amorphous indium gallium oxide with an atomic In:Ga ratio of 1:5, 14 O atoms (those within 4 Å of the defect) at an O vacancy (charge +2; the missing O was bonded to 2 In and 2 Ga; nearest metals Ga at 1.7 Å, Ga at 2.2 Å, In at 2.5 Å, In at 2.9 Å and Ga at 3.1 Å) | r2SCAN (remark: not checked against measurements; a learned potential made the glass; includes a lasting rearrangement of the glass; without the cell's charged background, about 0.2 eV higher per unit of positive charge) | mean O 1s ΔBE (initial state, same atoms, defective minus defect-free) 0.13 eV
α-cristobalite SiO2(101) with 4.9 single silanols per nm², band of the C-C stretch of CH2 bonded to C and Si (mixed with the C-C stretch of CH3 bonded to C; rock of CH3 bonded to C; one mode per cell) at the reacting site after the step O-H* + Si(nPr)Cl3 → O-Si(nPr)Cl2* + HCl, 1.6 nm² cell | PBEsol (remark: the product may have lower forms) | mean internuclear distance r of the bonds taking part in the stretch 1.532 Å
HfN in Fm$\bar{3}$m, freestanding 2.99 nm thick membrane with (111) surface orientation, made, 23 atomic layers, both faces Hf-terminated | r2SCAN (remark: a slightly lower magnetic state may exist) | g(E$_{F}$), electronic density of states per atom at the Fermi level 0.432 states/(eV atom)
gas-phase reaction Rh(hfac)(CO) + HCl → RhH(hfac)Cl(CO), hfac: hexafluoroacetylacetonate | transition-state theory with Eckart tunneling on PBE0-D3(BJ)//ωB97X-D3(BJ) (remark: the same calculation in ωB97M-V missed its lab check on rates; in ωB97M-V at 300 °C it's limited by collisions, so only an upper bound; overstated, as the saddle lies below the reactants; may be far slower at low pressure) | log10 k$_{HPL}$ at 100 °C (k in cm³/molecule/s) -9.4 | log10 k$_{HPL}$ at 200 °C (k in cm³/molecule/s) -9.4 | log10 k$_{HPL}$ at 300 °C (k in cm³/molecule/s) -9.3 | log10 k$_{HPL}$ at 400 °C (k in cm³/molecule/s) -9.3
hydroxylated α-Al$_{2}$O$_{3}$(0001) surface with 15.3 bridging OH groups per nm², band of the O-H stretch of hydrogen-bonded OH bonded to two Al and Ru (the higher in wavenumber of 2 such; one mode per cell) at the reacting site after the step O-H* + RuCp2 → O-Ru(C5H5)* + CpH, 1.4 nm² cell | rev-vdW-DF2 (remark: the product may have lower forms) | mean internuclear distance r of the bonds taking part in the stretch 0.980 Å
(111) CdF$_{2}$ surface, reaction Cd(HCOO)* + F* + HCOOH(g) → Cd(HCOO)2* + HF(g) at a top Cd atom (originally bonded to 7 F), 1.50 nm² cell | HSE06-D3(BJ)//r²SCAN+rVV10 (remark: not checked against measurements; a state may be metastable) | energy of reaction for ligand uptake -0.31 eV
B1-MgO/B1-ZnO (111) superlattice, 3 and 1 cation planes in turn, stress-free, space group R-3m, pseudocubic axes a ≤ b ≤ c | LDA (remark: the same calculation in PBEsol on the r2SCAN+rVV10 structure missed its lab check) | clamped-ion permittivity ε$_{∞}$,a 3.49 | ε$_{∞}$ along b 3.49 | high-frequency relative permittivity parallel to the c axis 3.49
a-In–Ga–Zn–O with cation ratio In:Ga:Zn = 2:1:2, O atom (bonded to 1 In and 2 Zn; 3.91 Å from the defect) at an O vacancy holding one H (charge -1; as H on metal; the missing O was bonded to 1 In, 1 Ga and 1 Zn; nearest metals Ga at 1.5 Å, Zn at 1.9 Å, In at 2.0 Å, Zn at 3.4 Å and Zn at 3.7 Å) | r2SCAN (remark: not checked against measurements; a learned potential made the glass; it may ionize in a larger cell; metals trap two of the electrons, and in HSE06 such forms are almost never as stable as charge +1; without the cell's charged background, about 0.2 eV higher per unit of positive charge; with the core hole its sign may differ) | O 1s XPS binding energy shift (initial-state approximation) referenced to the mean of all O sites in the defect-free film -0.43 eV | O 1s binding energy shift in the initial-state approximation, relative to the same atom without the defect 0.01 eV
bixbyite In$_{2}$O$_{3}$, N dopant on an O site (NO), net spin 0 μB at charge +1 and 1 μB at charge 0 | HISS (remark: one charge is never the lowest (negative U); a lower electronic state was found; one vibration describes it poorly; the host also self-traps holes; such barriers missed their lab check, and real ones can be far lower) | height of the crossing point above the initial-state minimum in the configuration coordinate diagram, hole capture at q = 0 0.14 eV
reaction ScBr3* + Al* → ScBr2* + AlBr* on Al/Sc-terminated Al3Sc(111) precovered with 16.4 Al per nm², 1.16 nm² cell | harmonic transition-state theory on optB88-vdW//rev-vdW-DF2 (remark: the same calculation in rev-vdW-DF2 missed its lab check on clean surfaces' barriers; the surface itself rearranges; the layer rearranges into a lower form than its reference; an adsorbed state may be short-lived; may be too fast, as any rise to the separated fragments isn't counted) | log10 k$_{fwd}$ (s⁻¹ per site, unit coverages) at 200 °C 6.3 | log10 k$_{fwd}$ (s⁻¹ per site, unit coverages) at 300 °C 7.4 | log10 k$_{fwd}$ (s⁻¹ per site, unit coverages) at 400 °C 8.2
W vacancy near the amorphous HfO$_{2}$/monolayer WSe$_{2}$ interface, 3.2 Å into the monolayer WSe2 from interface 2, at a site bonded to 6 Se | HISS (remark: one site in one model; shallow levels aren't counted; the carrier is trapped on other atoms nearby; a broken-symmetry spin state) | thermodynamically stable charge state for a Fermi energy at the VBM of single-layer WSe$_{2}$ 0.00 e | stable charge state with the Fermi level at the conduction band minimum of monolayer WSe$_{2}$ -4 e
4H-SiC in P6$_{3}$mc, interstitial As atom (As$_{\mathrm{i}}$), 4H polytype, charge +5, no free-carrier scattering, averaged over directions | PBEsol (partly with r²SCAN force constants) + T-matrix and Boltzmann transport (remark: the same calculation in r2SCAN missed its lab check on dopants that give free carriers; the defect's scattering is probably a little low; from a small supercell, whose images affect the defect strongly) | lattice thermal conductivity (LTC) with 1 × 10^17 defects/cm^3 at room temperature 424 W/mK | κ$_{ph}$ (T = 300 K, n$_{def}$ = 1 × 10¹⁸ cm⁻³) 409 W/mK | lattice heat conductivity for 1 × 10¹⁹ defects per cubic centimeter at room temperature 319 W/mK | 300 K lattice thermal conductivity at a defect density of 1E20 cm-3 157 W/mK